Calculated properties

formula & symmetry & case & theory & computed maximum gap around the Fermi energy [eV] & computed E_LUMO − E_HOMO [eV] \\
\hline
ordered Cd0.875Zn0.125Se & Cm & point defect V(Se)⁰ (site 8 of 8), 32-site supercell & DFT (LDA) & 0.942 & 0.942 \\